{"compound": "monoclinic hafnia", "space_group": "P2_1/c, no. 14", "system": "Mg-Sn pair (Mg_Hf–Sn_Hf)", "method": "HSE06", "binding energy for E_F at midgap (isolated defects minus complex) [eV]": 0.06, "binding energy for E_F at the CBM (isolated defects minus complex) [eV]": -0.44, "binding energy for neutral pair from neutral constituents (isolated defects minus complex) [eV]": 0.30}